compound	space group	theory	Y orbital magnetic moment (spin quantization axis along b) [μ_B]	orbital moment of Y with magnetisation in the [1 0 −0.16] direction [μ_B]	orbital moment of Fe with magnetisation in the [1 0 −0.16] direction [μ_B]
YFeIrGe2	I-4m2	r²SCAN + SOC	-0.001	-0.006	0.072